Computed values

1. reaction Al(N(CH3)2)(dmap)* → Al(N(CH3)2)* + dmap* on Al-terminated NiAl(100), dmap: 1-dimethylamino-2-propoxide: harmonic transition-state theory on optB88-vdW//rev-vdW-DF2 (remark: the same calculation in rev-vdW-DF2 missed its lab check on barriers; only an estimate, as no saddle converged) log10 of the forward rate constant in s⁻¹ (200 °C) 3.7, log10 of the forward rate constant in s⁻¹ (300 °C) 5.5, log10 of the forward rate constant in s⁻¹ (400 °C) 6.8, log10 of the backward rate constant in s⁻¹ (300 °C, per site at unit coverages) 5.3
2. reaction Rh(acac)(CO)2* + O* → Rh(CO)2* + CH3C(O)2CHC(CH3)O* on Rh(100), acac: acetylacetonate: harmonic transition-state theory on rev-vdW-DF2 (remark: this method missed its lab check on barriers; only an estimate, as no saddle converged) log10 of the forward rate constant in s⁻¹ (200 °C, per site at unit coverages) -14.8, log10 of the forward rate constant in s⁻¹ (300 °C, per site at unit coverages) -9.9, log10 of the forward rate constant in s⁻¹ (400 °C, per site at unit coverages) -6.5, log10 of the backward rate constant in s⁻¹ (300 °C, per site at unit coverages) -3.1
3. reaction MoCp(CO)2(NO)* + H* → Mo(CO)2(NO)* + CpH* on Mo(111): harmonic transition-state theory on r2SCAN+rVV10//rev-vdW-DF2 (remark: the same calculation in rev-vdW-DF2 missed its lab check on barriers; an adsorbate's ring lies on the surface, and has nearly left its metal; the saddle is only one stage's, and another may be higher; DFT didn't follow the whole path) log10 of the forward rate constant in s⁻¹ (200 °C, per site at unit coverages) -3.7, log10 of the forward rate constant in s⁻¹ (300 °C, per site at unit coverages) -0.8, log10 of the forward rate constant in s⁻¹ (400 °C, per site at unit coverages) 1.3
4. reaction Al(Me-amd)I* → AlI* + Me-amd* on Al/Cu-terminated η2-CuAl(001) (axes b < c < a), Me-amd: N,N'-dimethylacetamidinate: harmonic transition-state theory on rev-vdW-DF2 (remark: this method missed its lab check on barriers; the saddle has no imaginary mode on a rigid slab) log10 of the forward rate constant in s⁻¹ (200 °C) 3.4, log10 of the forward rate constant in s⁻¹ (300 °C) 5.3, log10 of the forward rate constant in s⁻¹ (400 °C) 6.6, log10 of the backward rate constant in s⁻¹ (300 °C, per site at unit coverages) 6.7
5. reaction Ru(hfac)2(CO)2* + O* → Ru(hfac)2(CO)* + CO2* on Ru(0001) precovered with 5.0 O per nm², 1.59 nm² cell, hfac: hexafluoroacetylacetonate: harmonic transition-state theory on r2SCAN+rVV10//rev-vdW-DF2 (remark: the same calculation in rev-vdW-DF2 missed its lab check on clean surfaces' barriers; the barrier may be too high, as the path starts above the reactants' lowest state; a lower path, on which other bonds change too, may exist; may be too fast, as any rise to the separated fragments isn't counted) log10 of the forward rate constant in s⁻¹ (200 °C, per site at unit coverages) -9.4, log10 of the forward rate constant in s⁻¹ (300 °C, per site at unit coverages) -5.5, log10 of the forward rate constant in s⁻¹ (400 °C, per site at unit coverages) -2.8
6. ZrHF3* + H* → ZrF3* + H2* on Al-terminated D0₂₃-ZrAl3(110): harmonic transition-state theory on RPBE//rev-vdW-DF2 (remark: the saddle is mainly another motion than the bond's breaking) log10 of the forward rate constant in s⁻¹ (200 °C, per site at unit coverages) 1.8, log10 of the forward rate constant in s⁻¹ (300 °C, per site at unit coverages) 4.2, log10 of the forward rate constant in s⁻¹ (400 °C, per site at unit coverages) 5.8, log10 of the backward rate constant in s⁻¹ (300 °C, per site at unit coverages) 6.5
7. elementary step Ir(cyclo[CCH2CH2CHCHCH2CH2CH])(ads) → Ir(ads) + cyclo[CCH2CH2CHCHCH2CH2CH](ads) on Ir(211) at an O precoverage of 3.7 nm⁻², supercell area of 1.09 nm²: harmonic transition-state theory on rev-vdW-DF2 (remark: this method missed its lab check on clean surfaces' barriers; no saddle, and the path may rise further) log10 of the forward rate constant in s⁻¹ (200 °C) -14.0, log10 of the forward rate constant in s⁻¹ (300 °C) -9.3, log10 of the forward rate constant in s⁻¹ (400 °C) -6.1, log10 of the backward rate constant in s⁻¹ (300 °C, per site at unit coverages) -0.3
8. NiSi(010) surface step CH3N(ad) → CH2N(ad) + H(ad) (Ni/Si-terminated, cell edges b < a < c): harmonic transition-state theory on r2SCAN+rVV10//rev-vdW-DF2 (remark: the same calculation in rev-vdW-DF2 missed its lab check on barriers; the barrier may be too low, as DFT didn't follow the whole path) log10 of the forward rate constant in s⁻¹ (200 °C) 0.2, log10 of the forward rate constant in s⁻¹ (300 °C) 2.4, log10 of the forward rate constant in s⁻¹ (400 °C) 3.9, log10 of the backward rate constant in s⁻¹ (300 °C, per site at unit coverages) 5.0
9. reaction SiHCl3* → SiCl3* + H* on Si-terminated CoSi2(111) precovered with 1.8 PF3 per nm², supercell area of 1.12 nm²: harmonic transition-state theory on rev-vdW-DF2 (remark: this method missed its lab check on clean surfaces' barriers; DFT didn't follow the whole path; may be too fast, as any rise to the separated fragments isn't counted) log10 of the forward rate constant in s⁻¹ (200 °C) 5.8, log10 of the forward rate constant in s⁻¹ (300 °C) 6.9, log10 of the forward rate constant in s⁻¹ (400 °C) 7.7, log10 of the reaction probability per collision from the gas (300 °C, if the layer doesn't block it) -5.2
10. reaction Cu(Cp)* → Cu(cyclo[CCHCHCHCH])* + H* on Al/Cu-terminated θ-CuAl2(101): harmonic transition-state theory on optB88-vdW//rev-vdW-DF2 (remark: the same calculation in rev-vdW-DF2 missed its lab check on barriers) log10 of the forward rate constant in s⁻¹ (200 °C) -1.3, log10 of the forward rate constant in s⁻¹ (300 °C) 1.2, log10 of the forward rate constant in s⁻¹ (400 °C) 3.0, log10 of the backward rate constant in s⁻¹ (300 °C, per site at unit coverages) 4.9